amorphous GaZnO_x (Ga/Zn = 1/1), O atom (bonded to 2 Ga and 1 Zn at 1.83 to 1.98 Å) (the higher in coupling of 2 such), quenched sample no. 6, free of defects by DFT-r2SCAN (remark: such values missed their lab check; a learned potential made the glass) → NQCC C_Q for ¹⁷O 4.83 MHz, asymmetry parameter of the nuclear quadrupole interaction 0.73
Nb(N(CH3)2)5 + Al(CH3)3 → Nb(N(CH3)2)4(CH3) + Al(N(CH3)2)(CH3)2 (gas phase) by ωB97X-D3(BJ) → entropy of activation at 298 K and 1 bar (singlet pathway, from separated reactants) -254.8 J/(mol K), ZPE correction to the singlet barrier height measured from the isolated reactants 22.3 kJ/mol
amorphous Ta2O5 surface at a coverage of 4.7 OH per nm², C atom (in CH3Al; bonded to 3 H and Al) of the adsorbed product of the step O-H* + O-AlMe2* → (O)2AlMe* + CH4 (earlier: AlMe3 monomer binds at O-H and loses Me as CH4), adsorbed at an areal density of 0.79/nm² by r2SCAN ΔSCF on r2SCAN+rVV10 geometries (remark: its lab check passed, but had no case like this; one small patch, and a learned potential made the glass; the surface is metastable, as it has a lower form; the product may have lower forms) → binding energy E_b of the carbon 1s level with respect to the vacuum level of the surface without adsorbates (calibrated to one measured line) 288.20 eV
the gas-phase dissociation Cu(Me-amd)2⁺ → Cu(Me-amd) + Me-amd⁺ (rearranged), Me-amd: N,N'-dimethylacetamidinato by ωB97M-V//ωB97X-D3(BJ) (remark: not checked against measurements; a ground state's spin is unsure) → ΔE_diss(0 K) 4.15 eV
non-crystalline SiOₓ of composition x = 1.5 (Si44O66 cell), reaction Si-Si + H2 → Si-H + H-Si of one molecule with one Si-Si bond, at one typical 2.34 Å bond, attacked Si bonded to 2 O and 2 Si, leaving Si bonded to 4 Si at 96°, 97° and 104° to the bond by transition-state theory on r2SCAN+rVV10 (remark: not checked against measurements; the glass is a bond-switching model; other bonds change too; no tunnelling or back reaction) → pre-exponential factor including the ZPE term at 900 °C (log10 of the value in s⁻¹) 12.6
reaction Ru(C2H5)Cp(CO)2* → Ru(C2H5)(CO)2* + (Cp)* on Ru(10-15) precovered with 8.9 O per nm², supercell area of 1.69 nm² by rev-vdW-DF2 (remark: this method missed its lab check on clean surfaces' barriers; the layer rearranges into a higher form than its reference, and a lower one may exist; the layer has a lower arrangement that the search missed; the search may have missed a lower arrangement of the layer; DFT didn't follow the whole path) → forward activation barrier from the adsorbed reactant 1.80 eV
zinc sulfide (ZnS) (F-43m), S-site O at the (111) ISF, defect charge of 0 by PBEsol on r2SCAN geometries (remark: not checked against measurements) → E_seg at the site nearest the fault plane, negative for binding 0.004 eV, segregation energy at the lowest-energy site near the fault (negative = bound) -0.004 eV
tetragonal strontium titanate (I4/mcm), Ni-for-Ti substitution, charge -1, spin 1/2, about C1 symmetry, nucleus: O with 1 Ti at 1.91 Å, 1 Ni at 1.94 Å and 4 Sr at 2.66 to 2.79 Å, 1.94 Å from the atom with the most spin by r2SCAN on HSE06 geometries (remark: some of the distortion may be the host's own) → ¹⁷O quadrupole coupling constant -4.70 MHz, site spin magnetisation (Voronoi-cell integration) -0.011 electrons